Crystal & Space group & Functional & Remark & Enthalpy of mixing ΔH_mix from the F4̄3m end members BN and AlN [meV per atom] \\
\hline
AlBN₂ & P4̄m2, tetragonal & revPBE & doubtful: the cell and its end members may not have kept one structure & 339.1 \\